Calculated properties

According to r2SCAN, a neutral Cu monovacancy (site 1 of 2) in Cu3SbTe4 in I-42m (supercell of 40 atoms) has a mean outward displacement of first-shell atoms from the defect site of -0.036 Å and a maximum atomic displacement in the host lattice of 0.053 Å.
According to r2SCAN, a neutral Hg monovacancy in Hg2NbF6 in P-31m (supercell of 27 atoms) has a mean outward displacement of first-shell atoms from the defect site of 0.148 Å and a maximum atomic displacement in the host lattice of 0.621 Å.
According to r2SCAN+D3(BJ), a neutral Pt-on-S antisite (next to 3 Sn) in Sn3PtS8 in R-3m (supercell of 24 atoms) has a mean outward displacement of first-shell atoms from the defect site of -0.106 Å and a maximum atomic displacement in the host lattice of 0.166 Å.
At the r2SCAN level, a neutral K monovacancy in KBe4As3 in P4/mmm (supercell of 32 atoms) shows a mean outward displacement of first-shell atoms from the defect site of -0.007 Å and a maximum atomic displacement in the host lattice of 0.043 Å.
According to r2SCAN, a neutral Sc monovacancy (site 4 of 4) in Sc4InGaN6 in Pmm2 (supercell of 24 atoms) has a mean outward displacement of first-shell atoms from the defect site of 0.116 Å and a maximum atomic displacement in the host lattice of 0.153 Å.
At the PBEsol level, a neutral Ni monovacancy in SrCoNiP2 in I-4m2 (supercell of 25 atoms) shows a mean outward displacement of first-shell atoms from the defect site of -0.231 Å and a maximum atomic displacement in the host lattice of 0.236 Å.
According to r2SCAN, a neutral P monovacancy (site 1 of 4) in In2GaP3 in R3 (supercell of 24 atoms) has a mean outward displacement of first-shell atoms from the defect site of -0.329 Å and a maximum atomic displacement in the host lattice of 0.351 Å.
At the r2SCAN level, a neutral Pd vacancy (next to 8 Pd and 4 Sb) in VPd6Sb in P4/mmm (32-atom cell) shows a mean outward displacement of first-shell atoms from the defect site of -0.042 Å and a maximum atomic displacement in the host lattice of 0.052 Å.
According to r2SCAN, a neutral vanadium-on-Ga antisite (site 1 of 2) in V12Ga3Sn in Pmmm (supercell of 32 atoms) has a mean outward displacement of first-shell atoms from the defect site of -0.011 Å and a maximum atomic displacement in the host lattice of 0.043 Å.
According to r2SCAN, a neutral Cu vacancy (site 3 of 5) in PtCu5 in Cm (36-atom cell) has a mean outward displacement of first-shell atoms from the defect site of -0.021 Å and a maximum atomic displacement in the host lattice of 0.066 Å.
According to HSE06, a neutral Se vacancy (site 1 of 2) in Pb6S2Se3Te in P-3m1 (48-atom cell) has a mean outward displacement of first-shell atoms from the defect site of -0.151 Å and a maximum atomic displacement in the host lattice of 0.325 Å.
According to r2SCAN, a neutral In-on-Ga antisite (8-fold site) in SrIn4Ga3 in P4/mmm (supercell of 32 atoms) has a mean outward displacement of first-shell atoms from the defect site of 0.088 Å and a maximum atomic displacement in the host lattice of 0.089 Å.